DFT results

compound; symmetry; system; theory; remark; result
Ti2Nb3N5; I4/mmm; (110) surface, 8.6 Å film; DFT-LDA; -; density of states within about 0.2 eV of the Fermi level 0.427 states/eV per atom
BaPd2Ge (barium palladium germanide); P63/mmc, #194; (11-20) slab, 6.6 Å thick film; DFT (r2SCAN); -; density of states within about 0.2 eV of the Fermi level 0.640 states/eV per atom
intermetallic Ta3W2Mo2; P-1, #2; (010) slab, 11.9 Å thick film; DFT (r2SCAN); -; density of states within about 0.2 eV of the Fermi level 0.704 states/eV per atom
intermetallic NbRuNiAl; F-43m, #216; -; DFT (PBEsol); -; "density of states within about 0.2 eV of the Fermi level 0.989 states/eV per atom; mean Fermi velocity 2.854 10⁵ m/s; shear modulus (Hill average) 35.60 GPa; Young's modulus (Hill average) 101.3 GPa; elastic constant C11 224.2 GPa; elastic constant C12 213.7 GPa"
AlB2 (aluminum boride); -; (11-20) thin film, thickness ≈ 8 Å; MS-PBEl; -; density of states within about 0.2 eV of the Fermi level 0.194 states/eV per atom
intermetallic Ca4Ga2Al; R-3m, #166; (10-11) slab, 8.7 Å thick film; WC; -; density of states within about 0.2 eV of the Fermi level 1.170 states/eV per atom
fluorite PaO2; -; (110) slab, 3.8 Å thick film; r2SCAN+SOC; -; density of states within about 0.2 eV of the Fermi level 1.474 states/eV per atom
Ir; R-3m, #166; (11-20) slab, 10.8 Å thick film; hybrid DFT (HSE06); -; density of states within about 0.2 eV of the Fermi level 0.829 states/eV per atom
intermetallic HfZr2; Cmcm, #63; -; DFT (r2SCAN); -; density of states within about 0.2 eV of the Fermi level 0.801 states/eV per atom
LiPdH (lithium palladium hydride); P4/mmm, #123; (110) slab, 21.4 Å thick film; DFT (PBEsol); -; density of states within about 0.2 eV of the Fermi level 0.145 states/eV per atom
Hf3Mn2Pd; P4/mmm; -; AM05; -; density of states within about 0.2 eV of the Fermi level 0.584 states/eV per atom
RuCeAsO; P4/nmm, #129; (100) slab, 4.1 Å thick film; DFT (PBEsol); -; "density of states within about 0.2 eV of the Fermi level 1.358 states/eV per atom; spin polarisation near the Fermi level 13.99 %; largest spin moment on one atom 0.179 μB"
Pt3Ag7; -; (110) film, about 9 Å thick ({111} on the underlying cubic axes); hybrid DFT (HSE06); -; density of states within about 0.2 eV of the Fermi level 0.282 states/eV per atom
Co2PtNi2; -; (10-11) film, about 9 Å thick (on the ordered crystal's own axes), with Pd for the outermost Co; hybrid DFT (HSE06); -; "density of states within about 0.2 eV of the Fermi level 0.306 states/eV per atom; spin polarisation near the Fermi level -9.16 %; largest spin moment on one atom 2.195 μB"
La5IrGa2; Pbam; (010) surface, 6.0 Å film; DFT (PBEsol); -; density of states within about 0.2 eV of the Fermi level 1.155 states/eV per atom
Cu5Al; -; (10-10) film, about 8 Å thick ({11-20} on the underlying hexagonal axes), with Ag for the outermost Cu; DFT-LDA; -; density of states within about 0.2 eV of the Fermi level 0.327 states/eV per atom
intermetallic BaLa3; -; (11-20) thin film, ≈11 Å thick, Ba → Sr substitution at the outermost Ba sites; HSE12s; -; density of states within about 0.2 eV of the Fermi level 1.369 states/eV per atom
SnGe8C; R3m, #160; -; DFT (PBEsol); -; "density of states within about 0.2 eV of the Fermi level 0.104 states/eV per atom; shear modulus (Hill average) 39.41 GPa; Young's modulus (Hill average) 99.53 GPa; elastic constant C11 118.3 GPa; elastic constant C12 48.90 GPa; elastic constant C13 35.07 GPa"
intermetallic Hf6CoPd2; Amm2, #38; -; hybrid DFT (HSE06); -; density of states within about 0.2 eV of the Fermi level 0.798 states/eV per atom
intermetallic Co2NiAgAl4; Cmmm, #65; (100) slab, 9.1 Å thick film; hybrid DFT (HSE06); -; density of states within about 0.2 eV of the Fermi level 0.250 states/eV per atom
intermetallic AgIn4; I4/m, #87; -; LDA (VWN); -; density of states within about 0.2 eV of the Fermi level 0.464 states/eV per atom
Nb4CrN5 (niobium chromium nitride); I4/m, #87; -; hybrid DFT (HSE06); -; "density of states within about 0.2 eV of the Fermi level 0.271 states/eV per atom; spin polarisation near the Fermi level 13.50 %; largest spin moment on one atom 2.582 μB"
ordered Ta0.5Nb1.5C; Pmn21, #31; (100) slab, 9.2 Å thick film; DFT (PBEsol); -; density of states within about 0.2 eV of the Fermi level 0.584 states/eV per atom
Co8Si (cobalt silicide); I4/mmm, #139; (110) slab, 20.8 Å thick film; DFT (PBEsol); -; "density of states within about 0.2 eV of the Fermi level 1.141 states/eV per atom; spin polarisation near the Fermi level -58.50 %; largest spin moment on one atom 1.660 μB"
Ga; -; (010) film, about 12 Å thick, with In for the outermost Ga; vdW-DF-cx; doubtful; density of states within about 0.2 eV of the Fermi level 0.398 states/eV per atom
Hf4C3N; P4/mmm, #123; -; DFT (PBEsol); -; "density of states within about 0.2 eV of the Fermi level 0.185 states/eV per atom; shear modulus (Hill average) 201.2 GPa; Young's modulus (Hill average) 479.0 GPa; elastic constant C11 516.6 GPa; elastic constant C12 148.8 GPa; elastic constant C13 110.1 GPa"
W2C (tungsten carbide); -; (11-20) thin film, thickness ≈ 10 Å; SG4; -; density of states within about 0.2 eV of the Fermi level 0.613 states/eV per atom
TaPt; P4/mmm; (101) surface, 9.2 Å film; HSE12s; -; density of states within about 0.2 eV of the Fermi level 0.648 states/eV per atom
intermetallic Ni2AgCuAl6; P3m1, #156; (11-20) slab, 6.2 Å thick film; hybrid DFT (HSE06); doubtful; density of states within about 0.2 eV of the Fermi level 0.268 states/eV per atom
intermetallic Sc3Cu; Immm, #71; -; vdW-DF2; -; "density of states within about 0.2 eV of the Fermi level 1.286 states/eV per atom; mean Fermi velocity 1.986 10⁵ m/s"
intermetallic PtAg; P-3m1, #164; -; r2SCAN+SOC; -; "density of states within about 0.2 eV of the Fermi level 0.547 states/eV per atom; mean Fermi velocity 6.026 10⁵ m/s"
intermetallic Ti3FeIr2; P4/mmm, #123; (110) slab, 10.3 Å thick film; DFT-LDA; -; density of states within about 0.2 eV of the Fermi level 0.935 states/eV per atom